Calculations on Rb2LaBiSe4 (space group P2/m) with r2SCAN shifted to the HSE06 gap with spin–orbit coupling yield a n(589 nm) nearly ⊥ ab of 2.81, an index of refraction at 589 nm along a principal axis tilted 7° from a of 3.24 and a refractive index n along [010] at λ = 589 nm of 3.44.